We ran DFT-PBEsol on InGa4As5 in No. 82 and found that its single-crystal elastic constant C33 is 103.1 GPa, its single-crystal elastic constant C44 is 48.87 GPa, its Poisson's ratio (Voigt–Reuss–Hill average) is 0.263, its theoretical Vickers hardness (Hv, empirical model) is 5.752 GPa, its polycrystalline longitudinal sound velocity is 4.715 km/s and its polycrystalline shear wave velocity is 2.674 km/s.
When In2PSb in No. 156 is calculated with DFT-PBEsol, the single-crystal elastic constant C33 is 103.3 GPa, the single-crystal elastic constant C44 is 19.43 GPa, the Poisson's ratio (Voigt–Reuss–Hill average) is 0.304, the theoretical Vickers hardness (Hv, empirical model) is 3.482 GPa, the polycrystalline longitudinal sound velocity is 3.922 km/s and the polycrystalline shear wave velocity is 2.082 km/s.
When InAlO3 in No. 160 is calculated with DFT-PBEsol, the single-crystal elastic constant C33 is 324.1 GPa, the single-crystal elastic constant C44 is 105.3 GPa, the Poisson's ratio (Voigt–Reuss–Hill average) is 0.304, the polycrystalline longitudinal sound velocity is 7.389 km/s, the polycrystalline shear wave velocity is 3.919 km/s and the Debye characteristic temperature from elastic data is 587.6 K.
When CoNiCu2Al6 in No. 156 is calculated with DFT-PBEsol, the single-crystal elastic constant C33 is 296.0 GPa and the single-crystal elastic constant C44 is 86.35 GPa.
We ran DFT-PBE on TaNbN in No. 129 and found that its single-crystal elastic constant C33 is 373.3 GPa and its single-crystal elastic constant C44 is 88.46 GPa.
When ScInN2 in No. 123 is calculated with DFT-PBEsol, the single-crystal elastic constant C33 is 310.0 GPa, the single-crystal elastic constant C44 is 129.9 GPa, the Poisson's ratio (Voigt–Reuss–Hill average) is 0.242, the polycrystalline longitudinal sound velocity is 7.370 km/s, the polycrystalline shear wave velocity is 4.298 km/s and the Debye characteristic temperature from elastic data is 621.6 K.
When GaAlAsSb in No. 160 is calculated with DFT (LDA), the single-crystal elastic constant C33 is 129.1 GPa and the single-crystal elastic constant C44 is 33.18 GPa.
When PbSn4SeTe4 in No. 139 is calculated with DFT-PBE, the single-crystal elastic constant C33 is 118.5 GPa, the single-crystal elastic constant C44 is 16.33 GPa and the Poisson's ratio (Voigt–Reuss–Hill average) is 0.245.